1. monoclinic Be$_4$HfTi$_3$Si$_4$ (P2/m), tantalum-for-titanium substitution (Ta$_\text{Ti}$) (site 3 of 3), substituted fraction x = 1/6: DFT (PBE) density of electronic states g(E) within roughly 0.4 eV on either side of the Fermi level 0.260 states/eV per atom
2. TiSi2-type titanium digermanide: rVV10 density of electronic states g(E) within roughly 0.4 eV on either side of the Fermi level 0.391 states/eV per atom
3. RuB2 (Pmmn): LAK density of electronic states g(E) within roughly 0.4 eV on either side of the Fermi level 0.221 states/eV per atom
4. A15 V$_3$Al, silicon-for-aluminum substitution (Si$_\text{Al}$), substituted fraction x = 1/8: DFT (PBE) (remark: doubtful) density of electronic states g(E) within roughly 0.4 eV on either side of the Fermi level 1.452 states/eV per atom, spin polarization near E$_F$ -3.78 %